First-principles data

compound, symmetry, theory, enthalpy of formation [eV/atom]
Ga₄InPSb₄, R3m, PET-OMat-S (machine-learned potential), -0.11
Mo₂Ti₃Si₃C₈, P3m1, PET-OMAD-S (machine-learned potential), 0.09